Calculated properties

Task: estimate the LAK result for SnMo3S6Te2 in P3m1.
Answer: density of states within about 0.4 eV of the Fermi level 0.099 states/eV per atom